Computed values

When intermetallic Ni<sub>5</sub>Co<sub>2</sub>Sn in I4/mmm is calculated with optB88-vdW (remark: doubtful: it includes the strain energy of another functional's geometry), the heat of formation is 0.0 eV/atom. We ran HSE on ordered CdS<sub>0.5</sub>Se<sub>0.5</sub> in C2/m and found that its V/N is 22 Å3/atom. We ran LDA on TiSCl in C2/m (remark: doubtful: it includes the strain energy of another functional's geometry) and found that its heat of formation is -1.7 eV/atom. We ran LDA on Mo2Pt2Se5Te3 in P3m1 and found that its calculated E<sub>gap</sub> is 0.0 eV. When MnVCl<sub>4</sub>I<sub>2</sub> in C2/m is calculated with r2SCAN+rVV10, the heat of formation is -1.3 eV/atom. When intermetallic Co<sub>2</sub>CuAl in P4/mmm is calculated with GGA-PBEsol, the B<sub>0</sub> is 197 GPa. When Cs<sub>4</sub>Ca<sub>4</sub>AsPSb<sub>2</sub> in Aem2 is calculated with GGA-PBEsol, the calculated E<sub>gap</sub> is 1.6 eV. We ran GGA-PBEsol on SnBi<sub>4</sub>S<sub>7</sub> (tin bismuth sulfide) in Cm (-3% uniaxial strain parallel to [100]) and found that its strain energy is 2.139 meV/atom and its uniaxial stress σ (positive in tension) is -0.989 GPa.